Calculated properties

A Hf vacancy defect in baddeleyite-type hafnium oxide (charge -1, spin 1/2, about C1 symmetry, nucleus: O with 1 O at 1.32 Å and 1 Hf at 2.73 Å, part of the defect and with the most spin) was studied in DD-PBE0 on HSE06 geometries (remark: the state is in doubt), where its ¹⁷O isotropic hyperfine coupling constant equals -48.4 MHz, its anisotropic part b of the ¹⁷O hyperfine interaction (A∥ = a_iso + 2b) equals -109 MHz, its CQ(¹⁷O) equals 18.0 MHz and its integrated spin magnetization in the atom's Voronoi volume equals 0.638 electrons.

Al on Si's site next to As on Si's site in alpha-quartz SiO2 (space group P3221) (charge -1, spin 1/2, about C1 symmetry, nucleus: O with 2 Si at 1.62 Å, 4.19 Å from the atom with the most spin) was studied in PBEsol on HSE06 geometries (remark: this charge is never the stable one), where its ¹⁷O isotropic hyperfine coupling constant equals -4.24 MHz, its anisotropic part b of the ¹⁷O hyperfine interaction (A∥ = a_iso + 2b) equals -2.88 MHz, its CQ(¹⁷O) equals -4.67 MHz and its integrated spin magnetization in the atom's Voronoi volume equals 0.017 electrons.

An O vacancy defect in theta-alumina (space group C2/m) (charge -1, spin 1/2, on the O site with 3 Al at a mean 1.79 Å, about Cs symmetry, nucleus: O with 4 Al at 1.88 to 1.98 Å, 4.4 Å from the atom with the most spin, mean of 2 alike) was studied in HSE06, where its ¹⁷O isotropic hyperfine coupling constant equals -37.2 MHz, its anisotropic part b of the ¹⁷O hyperfine interaction (A∥ = a_iso + 2b) equals -3.52 MHz, its CQ(¹⁷O) equals -0.47 MHz, its quadrupolar asymmetry parameter ηQ equals 0.60, its integrated spin magnetization in the atom's Voronoi volume equals 0.032 electrons and its spin-up minus spin-down s occupation in the atom's PAW sphere equals 0.004 electrons.

Within DD-PBE0 on HSE06 geometries, interstitial H in monoclinic ZrO2 (space group P21/c) (charge 0, spin 1/2, about C1 symmetry, nucleus: O with 4 Zr at 2.15 to 2.29 Å, 2.15 Å from the atom with the most spin) (remark: this charge is never the stable one) is found to have a ¹⁷O isotropic hyperfine coupling constant of 0.68 MHz, an anisotropic part b of the ¹⁷O hyperfine interaction (A∥ = a_iso + 2b) of -6.47 MHz and an integrated spin magnetization in the atom's Voronoi volume of 0.074 electrons.